First-principles data

Formula & Space group & System & Theory & Remark & Step formation energy E_step per unit cell along the step [meV] & E_step per unit length [meV/Å] \\
\hline
cubic W & Im-3m, cubic & step edge parallel to [01-1] (vicinal tilt toward (111)) between (211) terraces, vicinal model: unreconstructed (855), single-height steps, terrace width = 11.8 Å & LDA on rescaled PBEsol geometries & the same calculation in r2SCAN+rVV10 missed its lab check; not converged with the slab's thickness or the k-mesh; depends on the convention for the terraces' area, here their perpendicular projection & 448 & 100.8 \\